Compound & Space group & Functional & Remark & Energy of mixing from Fe2Co3Ni3 and Fe2Co3Pd3 in the C2/m structure [meV/atom] \\
\hline
Fe$_4$Co$_6$Ni$_5$Pd & #1 & EAM (force field) & doubtful: the cells may differ in a second way, such as a distortion that only some of them made, so their differences needn't come from the stated change & 8.392 \\